## α-cristobalite SiO$_2$(101) with a single-silanol density of 4.9 nm⁻², band of the Si-O stretch of OH bonded to Hf and Si (one mode per cell) at the reacting site before the step O-HfCl3* + HCOOH → O-HfCl2(O2CH)* + HCl (earlier: HfCl4 binds at O-H and loses Cl as HCl), 1.6 nm² supercell
GGA-PBEsol results
remark: not checked against measurements; less sure, as it couples to atoms that were held
I$_{IR}$ per cell (E ⊥ surface): 27 km/mol